## cubic diamond (C), complex of substitutional S and substitutional S, charge -1, spin 1/2, about Cs symmetry, nucleus: S with 6 C at 1.66 to 2.10 Å and 1 S at 2.35 Å, part of the defect and with the most spin
r2SCAN on HSE06 geometries results
quadrupole coupling eQVzz/h of ³³S: 30.7 MHz
net spin on the atom (in its Voronoi cell): 0.287 electrons

## monoclinic HfO₂, complex of a Ta-for-Hf substitution and a S-for-O substitution, charge 0, spin 1/2, on the O site with 3 Hf at a mean 2.08 Å, about C1 symmetry, nucleus: S with 1 Ta at 2.32 Å, 2 Hf at 2.38 to 2.53 Å and 1 O at 2.66 Å, part of the defect, 2.32 Å from the atom with the most spin
PBEsol on HSE06 geometries results
remark: the sign means little, as η is near 1
quadrupole coupling eQVzz/h of ³³S: -7.01 MHz